Calculated properties

compound & symmetry & theory & remark & result \\
\hline
monoclinic SrSiH6 & C2/c & DFT (r2SCAN) & - & bulk modulus B_0 40 GPa \\
tetragonal CaCuMgVSe4 & P4/nmm & DFT (r2SCAN) & - & theoretical band gap 0.0 eV \\
monoclinic LaMg2AsS5 & P21 & r2SCAN+rVV10 & - & magnetic moment per atom 0.0 μB per atom \\
tetragonal AmCo2 & I41/amd & DFT (r2SCAN) & the magnetic order is undecided & magnetic moment per atom 1.4 μB per atom \\
orthorhombic BiCu2InTe4 & Pnma & r2SCAN+rVV10 & - & volume 30 A^3/atom \\
trigonal TiSe2 & P-31m & r2SCAN+rVV10 & - & bulk modulus B_0 87 GPa \\
orthorhombic ordered Ta0.5Nb1.5N3 & Pmc21 & DFT (r2SCAN) & - & crystal density 9.04 g/cm3; energy relative to the most stable decomposition products 37 meV/atom; atomisation energy per atom 6.76 eV/atom; Fermi-level density of states 0.26 per eV per atom \\
tetragonal Y2Fe2O5F2 & I41/amd & DFT (r2SCAN) & - & modulus of rigidity 80 GPa; elastic modulus 208 GPa \\